Formula, Symmetry, Theory, Remark, Excess enthalpy over a mechanical mixture of Fm-3m CsCl and Fm-3m RbCl [meV/atom]
Cl2CsRb, No. 123, PW91, doubtful: it includes the strain energy of another functional's geometry, 10.16